compound  symmetry  theory  result
Zn$_2$Pd$_5$Ca$_2$Sb  No. 127  r²SCAN  ⟨q$_{Bader}$⟩(Ca) 1.40 e; ⟨q$_{Bader}$⟩(Pd) -0.63 e; ⟨q$_{Bader}$⟩(Zn) 0.17 e; ⟨q$_{Bader}$⟩(Sb) 0.04 e
ordered In$_{0.5}$Ga$_{0.5}$Sn$_2$  No. 71  r²SCAN  volume 26 Å³/atom
Zn$_2$Cu$_8$Mg  No. 71  r²SCAN  magnesium electric field gradient (V$_{zz}$) 0.88 ×10²¹ V/m²; η of the EFG at Mg 0.24; absolute value of eQV_zz/h at the magnesium nucleus 4.22 MHz; Mg NQR frequency ν$_{NQR}$ (highest line) 1.25 MHz; zinc electric field gradient (V$_{zz}$) -4.11 ×10²¹ V/m²; η of the EFG at Zn 0.43
C$_{10}$H$_9$BrN$_2$O$_3$  No. 2  r²SCAN+rVV10 shifted to the HSE06 gap  n(589 nm) at 17° from the b axis 1.57; refractive index at 589 nm in a direction 26° from the a axis 1.87; refractive index at 26° from [001] at a wavelength of 589 nm 2.71